DFT results

With an optimally tuned hybrid with spin-orbit coupling, we obtain for Na2InAlTe4 (space group I-4) a theoretical electronic band gap of 2.98 eV.

Experiment gives CaTa2O6 (phase not stated) a band gap of 4.0 eV. With HSE06 hybrid DFT, we obtain for orthorhombic calcium metatantalate a theoretical electronic band gap of 5.16 eV.

Experiment gives AgInMo2O8 (phase not stated) an optical gap of 2.25 eV (powder, nanostructure, hydrothermal nanosheets, UV-vis diffuse reflectance). With HSE06 hybrid DFT, we obtain for silver indium molybdate (space group P2/c) a theoretical electronic band gap of 3.33 eV.

Calculations on Rb4MgBr6 (rubidium magnesium bromide) (space group R-3c) with r2SCAN+rVV10 yield a theoretical electronic band gap of 4.65 eV.

Calculations on Mg8Cd7ZnTe4Se12 (space group P1) with HSEsol yield a theoretical electronic band gap of 2.34 eV.

With r2SCAN meta-GGA, we obtain for AgAlSnS4 (silver aluminum tin sulfide) (space group P4122) a theoretical electronic band gap of 1.28 eV.

With GW (G₀W₀@r2SCAN), we obtain for sodium dihydrogen phosphide (space group C2/c) (start: r²SCAN) a theoretical electronic band gap of 4.15 eV.

Calculations on Mg2CdS3 (magnesium cadmium sulfide) (space group Cmc21) with DD-RSH-CAM with spin-orbit coupling yield a theoretical electronic band gap of 4.57 eV.

With HSE06 hybrid DFT, we obtain for Y5GaSe5 (yttrium gallium selenide) (space group C2/m) a theoretical electronic band gap of 0.00 eV.

Calculations on Li2PdO2 (space group Immm) with HSE06 hybrid DFT yield a theoretical electronic band gap of 3.20 eV.

Calculations on Sr16SnV7O32 (strontium tin vanadium oxide) (space group C2/m) with HSEsol yield a theoretical electronic band gap of 2.56 eV.

With r2SCAN+rVV10, we obtain for As16S17 (space group P2) a theoretical electronic band gap of 1.79 eV.